HSE06-D3(BJ)//r²SCAN+rVV10 with a ωB97M-V cluster correction gives the etch step (*NH)SiF(CH3)2 + H2O(g) → *NH2 + SiF(CH3)2(OH)(g) (H2O breaking the last Si-N back bond) on hydroxylated α-cristobalite SiO2(101) (4.9 OH/nm², single silanols) (1.63 nm² surface cell) (remark: r2SCAN+rVV10 missed its lab check on barriers) a barrier height ΔE‡ above the adsorbed pre-reaction complex of 1.27 eV, a relative TS energy (separated reactants = 0) of 0.75 eV and an Ea,rev (from adsorbed products) of 1.39 eV.

HSE06 ΔSCF on r²SCAN+rVV10 geometries gives a C atom (bonded to 3 H and Si; one of 3 alike) of intact adsorbed SiHMe3 on clean (-111) face of HfO2 in the monoclinic phase (θ = 0.76 nm⁻²) (remark: its lab check passed, but had no case like this) a C 1s core ionization energy (relative to the vacuum level of the surface with no adsorbate, calibrated using one experimental peak) of 289.78 eV.

r²SCAN with semicore states gives an O atom (bonded to 3 Ga at 1.84 to 1.99 Å) in gallium zinc oxide (amorphous, 5 Ga per 1 Zn) (pristine, quenched model 4) (remark: such values missed their lab check; a learned potential made the glass) a NQCC C_Q for ¹⁷O of 5.40 MHz.

HSE06 on r²SCAN geometries predicts that a Zn atom (bonded to 4 O; 3.46 Å from the defect) at an O vacancy holding one H (charge +1; as H on metal; the missing O was bonded to 3 Ga; nearest metals Ga at 1.6 Å, Ga at 2.7 Å, Ga at 3.2 Å, Ga at 3.4 Å and Zn at 3.4 Å) in gallium zinc oxide (amorphous, 2 Ga per 1 Zn) (remark: such values missed their lab check; a learned potential made the glass) has a C_Q(⁶⁷Zn) of 33.6 MHz.